DFT results

crystal & symmetry & system & functional & remark & result \\
\hline
AlTa$_{4}$Si & I422, No. 97 & - & PBEsol & - & elastic modulus C$_{33}$ 368.5 GPa; elastic modulus C$_{44}$ 146.7 GPa; VRH Poisson's ratio 0.257; polycrystalline longitudinal sound velocity 5.283 km/s; polycrystalline transverse sound velocity 3.021 km/s; elastic-constant Debye temperature T$_{D}$ 394.2 K \\
In$_{3}$Ti & I4/mmm, No. 139 & Va$_{Ti}^{0}$, supercell of 36 atoms & HISS & - & DOS within ~0.4 eV of E$_{F}$ 0.379 states/eV per atom \\
AlGa$_{4}$P$_{3}$As$_{2}$ & R3m, No. 160 & (11-20) face, 3.9 Å thin film & TM & - & theoretical VBM–CBM gap 1.90 eV \\
Ga$_{5}$PtRh$_{4}$ & P4/mmm, No. 123 & - & GAM & - & DOS within ~0.2 eV of E$_{F}$ 0.347 states/eV per atom \\
C40 CrSi2 & P6222 & V substituting for Cr, 1 in 9 & SevenNet-0 (machine-learned potential) & - & substitution energy E$_{sub}$ -0.24 eV \\
CuAg$_{5}$ & Amm2, No. 38 & Pt$_{Cu}$, substitution level 1/6 & r²SCAN & - & lattice parameter along the a axis 4.689 Å; lattice parameter b 2.844 Å; c lattice constant 14.84 Å; avg. dopant–NN distance (12 neighbors) 2.842 Å; ΔV$_{atom}$/V$_{atom}$ 0.465 % \\
NiZrSi$_{2}$ & Cmcm, No. 63 & (001) face, 3.8 Å thin film & HISS & doubtful: it includes the strain energy of another functional's geometry & surface formation energy 1.80 J/m² \\
TaSi$_{7}$C$_{8}$ & R3m, No. 160 & - & r²SCAN & - & formation energy from the elements -0.25 eV per atom \\